Calculated properties

clean Co(0001) compared with amorphous SiO2 with an OH density of 4.1 nm⁻², initial uptake of (1,3-cyclohexadiene)(p-cymene)ruthenium with no inhibitor, p_precursor = 10 Pa / transition-state theory on rev-vdW-DF2//r2SCAN+rVV10 (no better than guessing on published processes) (remark: this method missed its lab check on sticking probabilities; first steps on ideal surfaces, not a film's selectivity; one patch of a glass that a learned potential made; the limits are for a further step that takes 1 s or no time; the slab has a lower form; this approach missed its lab check on selectivity; uptake on SiO2 may be too low) / lower bound on log10 of the ratio of uptake rates, Co(0001) to SiO2, at 150 °C: 0.7 / lower bound on log10 of the ratio of uptake rates, Co(0001) to SiO2, at 250 °C: 0.9 / lower bound on log10 of the ratio of uptake rates, Co(0001) to SiO2, at 350 °C: 1.1 / upper estimate of log10 of the uptake rate on Co(0001) relative to SiO2 at 150 °C: 7.4 / upper estimate of log10 of the uptake rate on Co(0001) relative to SiO2 at 250 °C: 8.9 / upper estimate of log10 of the uptake rate on Co(0001) relative to SiO2 at 350 °C: 9.1